- Pt3Al2 [P63/mmc], (10-11) surface, 8.8 Å film: r2SCAN surface energy 1.7 J/m2
- CaYPt4Sn2 [P-6m2, No. 187], (11-20) surface plane, 9.0 Å film: r2SCAN surface energy 1.2 J/m2